Computed values

Compound; Symmetry; Case; Theory; Remark; Result
Fe5Ge7; I4mm; -; LDA; doubtful: it includes the strain energy of another functional's geometry; formation energy -0.15 eV/atom
hexagonal Sc₃Pd₂Sn₄; P6̄; -; PBEsol; -; density of states within about 0.2 eV of the Fermi level 0.745 states/eV per atom
hexagonal Bi₂Si₃O₉; P6₃/m; +2.4% [11̄00] uniaxial strain; PET-OMAD-S (machine-learned potential); -; "energy relative to the unstrained cell 2.707 meV/atom; uniaxial stress, positive in tension 2.602 GPa"
orthorhombic Ti₂W₅; Fmmm; biaxially strained by -1.5% in the (001) plane; r2SCAN; -; "lattice constant a 3.123 Å; lattice constant b 4.442 Å; lattice constant c 31.78 Å; density 15.29 g/cm³; mean distance to the nearest neighbour 2.715 Å; shortest distance from Ti to its first shell of neighbours 2.715 Å"
tetragonal Nb₅WCo₄; P4/mmm; -0.75% [001] uniaxial strain; PET-OMat-S (machine-learned potential); doubtful: it relaxed to a cell whose proportions differ from the given one's by over 8%; "energy relative to the unstrained cell 0.291 meV/atom; uniaxial stress, positive in tension -0.751 GPa"
orthorhombic Hg₆Se₄TeS; C222; -; r2SCAN; -; volume 30.0 Å³/atom
hexagonal Sc₂V₃Fe; P6₃/mmc; -; r2SCAN; doubtful: the cell is unstable against strain in DFT; "elastic constant C11 170.0 GPa; elastic constant C12 119.1 GPa; elastic constant C13 110.9 GPa; elastic constant C33 155.9 GPa; elastic constant C44 -271.4 GPa"
trigonal Ti₃Pt₂NiSi₃; P3m1; +1% [112̄0] uniaxial strain; r2SCAN; -; theoretical smallest direct gap 1.387 eV